| Formula | Symmetry | Case | Theory | Remark | Result |
|---|---|---|---|---|---|
| non-crystalline In-Zn oxide of metal composition In:Zn = 1:1 | - | Zn atom (neighbours O at 1.90, 1.97, 1.99 and 2.20 Å; nearest metal Zn at 2.91 Å; 2.77 Å from the defect) at an O vacancy (charge +2; the missing O was bonded to 2 In and 1 Zn; nearest metals In at 2.0 Å, In at 2.1 Å, Zn at 2.8 Å, Zn at 3.3 Å and Zn at 3.5 Å) | r2SCAN ΔSCF | not checked against measurements; a learned potential made the glass; without the cell's charged background, about 0.2 eV higher per unit of positive charge | Zn 2p chemical shift in binding energy, referenced to the average of all Zn sites in the defect-free film 0.26 eV |
| amorphous In-Ga-Zn oxide (In:Ga:Zn = 1:3:6) | - | Zn atom (with a share of the trapped electrons; neighbours O at 2.00, 2.11 and 2.21 Å; nearest metal Zn at 2.50 Å; 1.53 Å from the defect) at an O vacancy (charge 0; the missing O was bonded to 1 Ga and 3 Zn; nearest metals Zn at 1.5 Å, Zn at 1.6 Å, Zn at 1.9 Å, Ga at 2.6 Å and Zn at 3.1 Å) | HSE06 ΔSCF on r2SCAN geometries | not checked against measurements; a learned potential made the glass; includes a lasting rearrangement of the glass | Zn 2p chemical shift in binding energy, referenced to the average of all Zn sites in the defect-free film 0.29 eV |
| a-InGaZnO<sub>4</sub> at a low density of 5.24 g/cm³ | - | Zn atom (neighbours O at 1.86, 2.06 and 2.08 Å; H at 1.59 Å; nearest metal In at 2.96 Å; 1.59 Å from the defect) at interstitial H (charge -1; as H on metal; nearest metals Zn at 1.6 Å, Zn at 1.7 Å, In at 3.3 Å, Zn at 3.4 Å and Zn at 3.4 Å) | HSE06 ΔSCF on r2SCAN geometries | not checked against measurements; a learned potential made the glass; usually not the lowest form at this charge; without the cell's charged background, about 0.2 eV higher per unit of positive charge | Zn 2p chemical shift in binding energy, referenced to the average of all Zn sites in the defect-free film -0.05 eV |
| amorphous InGaZnO_x (In/Ga/Zn molar ratio 1/2/1) | - | Zn atom (neighbours O at 1.91, 1.92, 2.04 and 2.39 Å; nearest metal Zn at 2.97 Å; 2.15 Å from the defect) at an O vacancy (charge +2; the missing O was bonded to 1 In, 1 Ga and 1 Zn; nearest metals Zn at 2.1 Å, Ga at 2.7 Å, In at 2.9 Å, Zn at 3.4 Å and Ga at 3.5 Å) | r2SCAN ΔSCF | not checked against measurements; a learned potential made the glass; includes a lasting rearrangement of the glass; without the cell's charged background, about 0.2 eV higher per unit of positive charge | Zn 2p chemical shift in binding energy, referenced to the average of all Zn sites in the defect-free film 0.69 eV |
| amorphous InGaZnO_x (In/Ga/Zn molar ratio 5/1/6) | - | Zn atom (neighbours O at 1.89, 1.95 and 2.05 Å; H at 1.67 Å; nearest metal In at 2.91 Å; 1.67 Å from the defect) at interstitial H (charge -1; as H on metal; nearest metals Zn at 1.7 Å, Zn at 1.8 Å, In at 2.6 Å, In at 2.9 Å and Ga at 3.0 Å) | r2SCAN ΔSCF | not checked against measurements; a learned potential made the glass; usually not the lowest form at this charge; without the cell's charged background, about 0.2 eV higher per unit of positive charge | Zn 2p chemical shift in binding energy, referenced to the average of all Zn sites in the defect-free film 0.09 eV |
| wurtzite ZnO | P63mc | Al on Zn's site, charge +1, atom: Zn with 4 O at 1.95 to 2.05 Å, 3.2 Å from the defect | r2SCAN ΔSCF | such values missed their lab check, which had only other elements | ΔBE(Zn 2p) vs. defect-free bulk 0.59 eV; Zn 2p initial-state CLS vs. defect-free bulk 0.56 eV; core-hole screening component of the zinc 2p XPS chemical shift vs. the defect-free crystal 0.03 eV |
| amorphous InGaZnO_x (In/Ga/Zn molar ratio 2/2/1) | - | Zn atom (neighbours O at 1.92, 1.99, 2.00 and 2.01 Å; nearest metal Zn at 2.91 Å), pristine structure from quench run 7 | HSE06 ΔSCF on r2SCAN geometries | not checked against measurements; a learned potential made the glass | Zn 2p chemical shift in binding energy, referenced to the average of all Zn sites in the defect-free film -0.43 eV |
| amorphous In-Ga-Zn oxide (In:Ga:Zn = 1:1:4) | - | Zn atom (neighbours O at 1.97, 1.98 and 2.02 Å; H at 1.63 Å; nearest metal Zn at 2.63 Å; 1.63 Å from the defect) at an O vacancy holding two H (charge 0; as two H on metals; the missing O was bonded to 1 In and 3 Zn; nearest metals Zn at 1.9 Å, Zn at 2.1 Å, Zn at 2.3 Å, In at 2.6 Å and Zn at 3.1 Å) | LAK ΔSCF on r2SCAN geometries | not checked against measurements; a learned potential made the glass | Zn 2p chemical shift in binding energy, referenced to the average of all Zn sites in the defect-free film 0.31 eV |
| amorphous InGaZnO_x (In/Ga/Zn molar ratio 3/1/2) | - | Zn atom (neighbours O at 1.93, 1.99, 2.09 and 2.11 Å; nearest metal In at 3.00 Å), pristine structure from quench run 7 | HSE06 ΔSCF on r2SCAN geometries | not checked against measurements; a learned potential made the glass | Zn 2p chemical shift in binding energy, referenced to the average of all Zn sites in the defect-free film 0.00 eV |
| amorphous InGaZnO_x (In/Ga/Zn molar ratio 1/1/2) | - | random atom, pristine | r2SCAN ΔSCF | not checked against measurements; a learned potential made the glass | average Zn 2p binding energy shift of 12 sites with respect to the Zn average in the defect-free film -0.09 eV; E<sub>b</sub>(Zn 2p, lowest of 12 sites) − E<sub>b</sub>(Zn 2p, defect-free film mean) -0.52 eV; Zn 2p BE shift vs. the defect-free film's Zn mean (highest of 12 sites) 0.40 eV; 1-sigma scatter of the zinc 2p core-electron binding energy shift (ΔCEBE) across 12 sites 0.26 eV; Zn 2p BE shift vs. the defect-free film's Zn mean (average of the 8 sites with 4 O as bonded neighbors) -0.18 eV; Zn 2p BE shift vs. the defect-free film's Zn mean (average of the 4 sites with 5 O as bonded neighbors) 0.10 eV |
| all-amorphous HfO<sub>2</sub>-on-InGa<sub>3</sub>Zn<sub>2</sub>O<sub>8</sub> stack | - | Zn atom (bonded to 2 O at 1.91 to 1.98 Å and 1 In at 2.76 Å; 1.6 Å from the defect's centre; 3.3 Å into the amorphous InGa3Zn2O8 from the interface) at an O vacancy (charge 0; 2.5 Å into the amorphous InGa3Zn2O8 from the interface) in a stack | HSE06 ΔSCF | atoms' shifts narrowly missed their lab check; one small model of the interface | defect-induced shift in the Zn 2p binding energy of the same atom 0.19 eV |
| amorphous In-Ga-Zn oxide (In:Ga:Zn = 2:1:1) | - | Zn atom (neighbours O at 1.89, 1.91 and 2.06 Å; H at 1.66 Å; nearest metal In at 2.88 Å; 1.66 Å from the defect) at an O vacancy holding one H (charge -1; as H on metal; the missing O was bonded to 3 In and 1 Zn; nearest metals Ga at 1.6 Å, In at 1.7 Å, In at 2.4 Å, Zn at 3.0 Å and In at 3.6 Å) | r2SCAN ΔSCF | not checked against measurements; a learned potential made the glass; metals trap two of the electrons, and in HSE06 such forms are almost never as stable as charge +1; without the cell's charged background, about 0.2 eV higher per unit of positive charge | Zn 2p chemical shift in binding energy, referenced to the average of all Zn sites in the defect-free film 0.09 eV |
| amorphous In-Zn oxide (In:Zn = 1:3) | - | Zn atom (neighbours O at 1.97, 1.98 and 1.99 Å; H at 1.63 Å; nearest metal Zn at 2.87 Å; 1.63 Å from the defect) at interstitial H (charge -1; as H on metal; nearest metals Zn at 1.6 Å, Zn at 1.7 Å, Zn at 2.6 Å, Zn at 2.6 Å and Zn at 2.8 Å) | r2SCAN ΔSCF | not checked against measurements; a learned potential made the glass; usually not the lowest form at this charge; includes a lasting rearrangement of the glass; without the cell's charged background, about 0.2 eV higher per unit of positive charge | Zn 2p chemical shift in binding energy, referenced to the average of all Zn sites in the defect-free film 0.35 eV |
| non-crystalline Ga-Zn oxide of metal composition Ga:Zn = 1:1 | - | Zn atom (with a share of the trapped electrons; neighbours O at 1.96, 2.01 and 2.21 Å; nearest metal Ga at 2.38 Å; 1.82 Å from the defect) at an O vacancy holding one H (charge -1; as H on metal; the missing O was bonded to 2 Ga and 2 Zn; nearest metals Ga at 1.3 Å, Zn at 1.8 Å, Zn at 2.1 Å, Zn at 3.2 Å and Zn at 3.4 Å) | LAK ΔSCF on r2SCAN geometries | not checked against measurements; a learned potential made the glass; metals trap two of the electrons, and in HSE06 such forms are almost never as stable as charge +1; without the cell's charged background, about 0.2 eV higher per unit of positive charge | Zn 2p chemical shift in binding energy, referenced to the average of all Zn sites in the defect-free film -0.55 eV |
| amorphous InGaZnO_x (In/Ga/Zn molar ratio 10/1/1) | - | Zn atom (neighbours O at 1.89, 1.96, 1.97 and 1.98 Å; nearest metal In at 2.91 Å), pristine structure from quench run 3 | HSE06 ΔSCF on r2SCAN geometries | not checked against measurements; a learned potential made the glass | Zn 2p chemical shift in binding energy, referenced to the average of all Zn sites in the defect-free film 0.00 eV |
| non-crystalline Ga-Zn oxide of metal composition Ga:Zn = 1:5 | - | Zn atom (neighbours O at 1.93, 1.99, 2.02 and 2.05 Å; nearest metal Zn at 2.96 Å; 2.33 Å from the defect) at interstitial H (charge +1; as a hydroxyl; nearest metals Zn at 2.3 Å, Zn at 2.4 Å, Zn at 2.5 Å, Zn at 2.7 Å and Zn at 2.7 Å) | LAK ΔSCF on r2SCAN geometries | not checked against measurements; a learned potential made the glass; includes a lasting rearrangement of the glass; without the cell's charged background, about 0.2 eV higher per unit of positive charge | Zn 2p chemical shift in binding energy, referenced to the average of all Zn sites in the defect-free film 0.38 eV |